{"formula": "perovskite-type SrTiO3 in which barium replaces 7 of the strontium atoms in 8 formula units", "case": "a single unstressed quasi-random cell", "xc": "r2SCAN+rVV10", "remark": "not checked against measurements", "total energy relative to the perovskite end members (0.125 SrTiO3 + 0.875 BaTiO3) [meV per formula unit]": 11.2}